First-principles data

| compound | space group | theory | result |
|---|---|---|---|
| In2GaF5 | P4/mmm, no. 123 | r2SCAN | G-modulus 9.9 GPa; Young's modulus of elasticity 26.7 GPa; transverse contraction ratio 0.35; density 4.41 g/cc; modulus of hydrostatic compression 25.7 GPa; universal anisotropic index 3.5 |
| C12H2AgBr2N4 | P-1, no. 2 | r2SCAN+rVV10 | mean Bader charge on silver atoms 0.80 e; mean Bader charge on carbon atoms 0.35 e; mean Bader charge on nitrogen atoms -1.29 e; mean Bader charge on hydrogen atoms 0.09 e; mean Bader charge on bromine atoms -0.02 e |
| Zr3NiIr2GaAl2 | Amm2, no. 38 | r2SCAN | 400–700 nm absorption cross section per volume of a sphere in water in the small-particle limit 12 μm²/μm³; 700–1350 nm absorption cross section per volume of a sphere in water in the small-particle limit 4.2 μm²/μm³ |
| K6ZnBi5 | Pmmn, no. 59 | r2SCAN+rVV10 | free-carrier plasma frequency 1.09 eV; rms Fermi velocity ⟨v_F²⟩^(1/2) 2.91 ×10⁵ m/s; ρλ 141 ×10⁻¹⁶ Ω m²; smallest principal plasma frequency 0.13 eV; Drude plasma energy (maximum over directions) 1.88 eV; ρλ along the most favorable axis 47.8 ×10⁻¹⁶ Ω m² |
| CaEuAu2Bi2 | P3m1, no. 156 | r2SCAN+rVV10 | ρλ along the worst axis 404 ×10⁻¹⁶ Ω m²; transport spin polarization -20 % |
| Hf2Cu2Ga | P4/mbm, no. 127 | r2SCAN | DOS at the Fermi level 0.49 per eV per atom |
| C4H10N2O2 | Pnma, no. 62 | r2SCAN+rVV10 | size of the N NMR quadrupolar coupling CQ 2.39 MHz; highest NQR transition frequency for N 2.21 MHz |
| Sr2Ag3In4Al | P-4m2 | r2SCAN | density 6.49 g/cc |
| LiCdPO4 | Pnma, no. 62 | r2SCAN | EFG tensor eigenvalue Vzz for Li 0.064 ×10²¹ V/m²; Li-site field-gradient asymmetry parameter 0.80; size of the Li NMR quadrupolar coupling CQ 0.062 MHz; highest NQR transition frequency for Li 0.034 MHz; EFG tensor eigenvalue Vzz for Cd 7.06 ×10²¹ V/m²; Cd-site field-gradient asymmetry parameter 0.39 |
| La2Pt3Ga4Sn | P-4m2, no. 115 | r2SCAN | Re(ε) at 633 nm -3.3; imaginary permittivity ε″ at 633 nm 18 |
| Zn4Al5 | I4/mmm, no. 139 | r2SCAN | 3d orbital population per Zn atom (occupied states) 9.9; centroid of the occupied Zn 3d PDOS (EF = 0) -7.93 eV; 3p orbital population per Al atom (occupied states) 2.5; centroid of the occupied Al 3p PDOS (EF = 0) -4.55 eV |
| MnFeF4 | P21/c | r2SCAN+U | energy separation to the next valence band of the same spin 0.77 eV |
| La2CdB10O19 | C2, no. 5 | r2SCAN | 5d orbital population per La atom (occupied states) 1.1; occupied La 5d band centre relative to the VBM -2.72 eV; 4f orbital population per La atom (occupied states) 0.2; occupied La 4f band centre relative to the VBM -1.75 eV; 4d orbital population per Cd atom (occupied states) 10; occupied Cd 4d band centre relative to the VBM -5.79 eV |
| GdYO3 | Pnma, no. 62 | r2SCAN | second-order elastic constant C11 300 GPa; second-order elastic constant C12 116 GPa; second-order elastic constant C13 99.3 GPa; second-order elastic constant C22 164 GPa; second-order elastic constant C23 111 GPa; second-order elastic constant C33 251 GPa |
| Sr2Pt2Zn15 | R-3m, no. 166 | r2SCAN | mean Bader basin volume V_Bader of Sr 18.1 Å³; mean Bader basin volume V_Bader of Pt 21.4 Å³; mean Bader basin volume V_Bader of Zn 15.6 Å³ |
| CoV4S8 | P6_3/mmc, no. 194 | r2SCAN | 3d orbital population per Co atom (occupied states) 7.5; centroid of the occupied Co 3d PDOS (EF = 0) -2.72 eV; 3d orbital population per V atom (occupied states) 3.9; centroid of the occupied V 3d PDOS (EF = 0) -2.54 eV; 3p orbital population per S atom (occupied states) 4.5; centroid of the occupied S 3p PDOS (EF = 0) -3.85 eV |